DFT results

With r²SCAN+rVV10, we obtain for the etch step (*O)SiF3 + HCOOH(g) → *OH + SiF3(OCHO)(g) (HCOOH breaking the last Si-O back bond; once the site has reacted with 2 HF) on amorphous SiO2 with 4.1 OH per nm² (at the Si that starts bonded to F at 1.56, F at 1.57, F at 1.57 and O at 1.60 Å, whose 1.60 Å bond breaks, 1.45 nm² cell) (remark: one patch of a glass that a learned potential made; one site of one small amorphous model; the surface is metastable, as it has a lower form) a shift in the out-of-plane dipole per cell relative to the pre-step surface (positive toward vacuum, after reaction and loss of any volatile product) of 0.02 e Å. With r²SCAN+rVV10, we obtain for the etch step (*Si)2(*SiCl)Si• + CH3F(g) → (*Si)2(*SiCl)SiF + CH3(g) (the dangling bond taking F from CH3F) on Si(100)-(2×1), with one Cl on each dimer atom (1.18 nm² cell) a change in outward dipole moment per cell from the initial surface to the transition state of 0.48 e Å, a transition-state Hirshfeld charge of the reacting silicon atom of 0.10 e, a transition-state Hirshfeld charge of the reacting carbon atom of 0.02 e, a transition-state Hirshfeld charge of the reacting fluorine atom of -0.07 e and a shift in the out-of-plane dipole per cell relative to the pre-step surface (positive toward vacuum, after reaction and loss of any volatile product) of -0.07 e Å.